Computed values

## InCu2AuSn2 (I4mm, tetragonal)
PBE results
ΔHf: 0.0 eV/atom

## ZnSe (P4/nmm, tetragonal)
optB88-vdW results
remark: doubtful: it includes the strain energy of another functional's geometry
ΔHf: -0.5 eV/atom
experiment: ZnSe (F-43m): formation enthalpy -163.2 kJ/mol (298 K)

## Cd2Sb2Te5 (P-3m1)
rev-vdW-DF2 results
remark: doubtful: it includes the strain energy of another functional's geometry
ΔHf: -0.2 eV/atom

## Cd2Mg6S5Se3 (P3m1)
PET-OMat-S (machine-learned potential) results
ΔHf: -1.2 eV/atom

## Ti2TaRu3 (Cmmm, orthorhombic)
optB88-vdW results
remark: doubtful: it includes the strain energy of another functional's geometry
ΔHf: -0.6 eV/atom

## In3AlSbP3 (Pmm2)
PET-MAD-S 1.6 (machine-learned potential) results
ΔHf: -0.4 eV/atom

## SnZnO2 (Pmma, orthorhombic)
LDA results
remark: doubtful: it includes the strain energy of another functional's geometry
ΔHf: -1.2 eV/atom

## ordered Na0.5Li1.5S (Fd-3m, cubic)
MACE-MPA-0 (machine-learned potential) results
ΔHf: -1.2 eV/atom

## ScIn3O6 (R3)
MACE-MPA-0+D3(BJ) (machine-learned potential) results
ΔHf: -2.3 eV/atom

## PbCaZrSnO6 (F-43m, cubic)
PBEsol results
ΔHf: -2.4 eV/atom

## Y3InO (Pm-3m, cubic)
PBEsol results
ΔHf: -1.5 eV/atom

## KYHf2Se6 (Amm2)
MACE-MPA-0 (machine-learned potential) results
ΔHf: -1.3 eV/atom